Simulation summary

At the r2SCAN with HSE06 band edges + a hydrogenic model with r2SCAN's band mass level, interstitial carbon in rutile tin(IV) oxide (space group P4_2/mnm) (remark: a lower state may be missing; a charge may not be stable; the host's gap may be too narrow) shows a transition level above valence band (+2/+1) of 2.75 eV and a transition level below conduction band (+2/+1) of 0.10 eV.

At the r2SCAN+rVV10 with spin–orbit coupling level, Ru on W's site in free-standing monolayer 2H-WSe2 (remark: such values missed their lab check) shows a transition level above valence band (0/-1) of 1.37 eV, a transition level below conduction band (0/-1) of 0.04 eV and a transition level relative to the vacuum level (0/-1) of -3.72 eV.

At the r2SCAN with HSE06 band edges + a hydrogenic model with r2SCAN's band mass level, an antimony-on-germanium substitution in argutite (germanium(IV) oxide) (remark: the host's gap may be too narrow; this method missed its lab check) shows a transition level above valence band (+1/0) of 3.73 eV and a transition level below conduction band (+1/0) of 0.02 eV.

At the r2SCAN+rVV10 with HSE06 band edges level, an oxygen-on-selenium substitution in GeAsSe (space group Pnna) (remark: a charge may not be stable) shows a transition level above valence band (0/-2) of 2.17 eV and a transition level below conduction band (0/-2) of 0.10 eV.